Calculated properties

Formula	Symmetry	System	Functional	Remark	Result
CaLiBN2	No. 119	-	AM05+U	-	low-frequency dielectric constant 11.2
HgZnSb	No. 186	same cell size and shape as ZnAuSb	HSE06	-	theoretical VBM–CBM gap 0.00 eV
Ga5In2PSb6	No. 160	uniaxially strained by +1.2% along [0001]	N12	-	theoretical VBM–CBM gap 0.00 eV
Mn2CuIO6	No. 146	-	PBEsol	-	maximum local spin moment 3.719 μ_B
Y3O	No. 167	-	sX-LDA	-	density of states N(E) averaged over approximately EF ± 0.2 eV 0.941 states/eV per atom
AuFeY2	No. 123	-	PBEsol+DMFT	-	theoretical VBM–CBM gap 0.00 eV
CdK2GeSe3S	No. 36	-	PBEsol	-	ΔEf -0.80 eV per atom
caesium lead iodide	No. 63	-	AM05	doubtful	electron effective mass m* 0.34 m₀
InSc3Li4Te8	No. 12	-	LDA	-	theoretical VBM–CBM gap 0.00 eV
L12 lanthanum tristannide	No. 221	-	LDA	without LO-TO splitting	highest-frequency Γ mode without LO–TO splitting 152 1/cm
W2NbTa3C3	No. 156	-	PBEsol	-	bulk modulus 284 GPa
Ag3K3SbAs	No. 160	-	PBEsol	-	absorption edge at α = 10 μm⁻¹ 1.621 eV; reflectance at 589 nm 45.54 %; index of refraction at 589 nm 4.443; optical constant k at λ = 589 nm 1.735; index of refraction at 193 nm 1.145; optical constant k at λ = 193 nm 1.176